Simulation summary

Calculations on PmMo<sub>3</sub>(BO<sub>3</sub>)<sub>4</sub> (R32, no. 155) with r2SCAN+U yield a nearest neighbours (B–O) of 1.37 Å, a nearest neighbours (Mo–O) of 2.11 Å and a nearest neighbours (Pm–O) of 2.42 Å. With r2SCAN, we obtain for Ni2GaAl3 (P-4m2) a nearest neighbours (Ni–Al) of 2.44 Å and a nearest neighbours (Ni–Ga) of 2.44 Å. With r2SCAN, we obtain for CrMnCo2 (P4/mmm) a nearest neighbours (Co–Co) of 2.49 Å and a nearest neighbours (Cr–Mn) of 2.49 Å. Calculations on Zr<sub>4</sub>TaFe<sub>5</sub> (P4/mmm, no. 123) with r2SCAN yield a nearest neighbours (Ta–Fe) of 2.65 Å and a nearest neighbours (Zr–Fe) of 2.73 Å. With r2SCAN+U, we obtain for K<sub>2</sub>PuF<sub>6</sub> (Immm, no. 71) a nearest neighbours (Pu–F) of 2.19 Å and a nearest neighbours (K–F) of 2.66 Å. Calculations on Ta<sub>4</sub>Ru<sub>5</sub>Rh (C2/m, no. 12) with r2SCAN yield a nearest neighbours (Ta–Ru) of 2.61 Å and a nearest neighbours (Ta–Rh) of 2.67 Å. Calculations on Mg<sub>4</sub>In<sub>10</sub>Ga (I4/m, no. 87) with r2SCAN yield a nearest neighbours (In–Ga) of 2.86 Å, a nearest neighbours (Mg–In) of 2.95 Å and a nearest neighbours (In–In) of 3.10 Å. With r2SCAN+U, we obtain for Cs<sub>2</sub>PbMnF<sub>6</sub> (Fm-3m, no. 225) a nearest neighbours (Mn–F) of 2.13 Å, a nearest neighbours (Pb–F) of 2.44 Å and a nearest neighbours (Cs–F) of 3.23 Å.